Calculated properties

Within r²SCAN, the (101) surface of YRu2B2 [Fddd] is found to have a surface energy γ of 2.1 J m-2.